DFT results

Within HSE, V_O defect in the interface region of a-Al2O3 on a-SiO2 (1.7 Å into the amorphous SiO2 from interface 1) (remark: one site in one model; this method missed its lab check) is found to have a transition level above valence band of amorphous Al2O3 (+2/0) of 2.71 eV.